Calculated properties

| Formula | Space group | Case | Theory | Remark | Result |
|---|---|---|---|---|---|
| Tb4PtGa12 | Im-3m | Al dopant on a Ga site (12-fold site), 1 in every 24 substituted | r2SCAN | doubtful: the cells may be in different spin or electronic states, so their differences needn't come from the stated change | electronic density of states near the Fermi level (within about 0.4 eV) 0.454 states/eV per atom; spin polarization near EF -57.50 %; total magnetic moment per cell 47.75 Bohr magnetons; largest single-site spin moment (m_max) 5.849 Bohr magnetons |
| (10-10)-oriented WRh5 surface | P-62m | 12.2 Å thick layer | HSE06 | - | electronic density of states near the Fermi level (within about 0.2 eV) 0.834 states/eV per atom |
| (11-20)-oriented LaSnSbO6 surface | P312 | 10.7 Å thick layer | MACE-MPA-0 (machine-learned potential) | - | surface energy per unit area 1.17 J/m2 |
| Mn2CoSb | F-43m | neutral Sb-on-Co antisite, 32-atom cell, from the pure elements | PET-OMat-S (machine-learned potential) | - | E_form 3.79 eV |